Simulation summary

Ca4Bi2O [I4/mmm]
functional: r2SCAN meta-GGA
magnetization M: 0.00 μB/atom

Sr5Ti5O13 [P-1]
functional: r2SCAN meta-GGA
magnetization M: 0.17 μB/atom